{"formula": "gaseous AsCl⁺", "case": "doublet, cation of: arsenic monochloride", "xc": "ωB97X-D3(BJ)", "zero point energy (ZPE) [eV]": 0.034, "vibrational constant ω_e [cm⁻¹]": 553}
{"formula": "gaseous AlMe2(OCH2CF3)", "case": "name: dimethyl(2,2,2-trifluoroethoxo)aluminium", "xc": "ωB97X-D3(BJ)", "zero point energy (ZPE) [eV]": 3.261}
{"formula": "gaseous InClI2", "case": "name: chlorodiiodoindium", "xc": "ωB97X-D3(BJ)", "zero point energy (ZPE) [eV]": 0.066}
{"formula": "gaseous GaCl2(OCH2CF3)", "case": "name: dichloro(2,2,2-trifluoroethoxo)gallium", "xc": "ωB97X-D3(BJ)", "zero point energy (ZPE) [eV]": 1.379}
{"formula": "gaseous InCl3(NMe3)⁺", "case": "doublet, in loosely held pieces, cation of: trichloro(trimethylamine)indium", "xc": "ωB97X-D3(BJ)", "zero point energy (ZPE) [eV]": 3.366}
{"formula": "gaseous Mo(PF3)2⁻", "case": "doublet, anion of: bis(trifluorophosphine)molybdenum", "xc": "ωB97X-D3(BJ)", "zero point energy (ZPE) [eV]": 0.550}
{"formula": "gaseous NbF2Cl3⁻", "case": "doublet, anion of: trichlorodifluoroniobium", "xc": "ωB97X-D3(BJ)", "zero point energy (ZPE) [eV]": 0.211, "harmonic wavenumber of the lowest-frequency vibration [cm⁻¹]": 82, "highest harmonic frequency [cm⁻¹]": 651}
{"formula": "gaseous InCl2(NMe2)⁻", "case": "doublet, anion of: dichloro(dimethylamido)indium", "xc": "ωB97X-D3(BJ)", "zero point energy (ZPE) [eV]": 2.249}